HSE06+D3(BJ) gives interstitial H near the interface of amorphous HfO2 on monolayer WS2 (0.4 Å into the monolayer WS2 from interface 2, bonded to 1 O at charge +1, bonded to 1 Hf at charge -1) (remark: one site in one model; one charge is only metastable; this method missed its lab check; includes rebonding) a vertical level above valence band of monolayer WS2 (charge 0 to +1) of 0.49 eV, a relaxation energy after the vertical transition from charge 0 to +1 of 3.78 eV and a ΔQ between the relaxed geometries of charge states +1 and 0 of 17.0 amu^½ Å.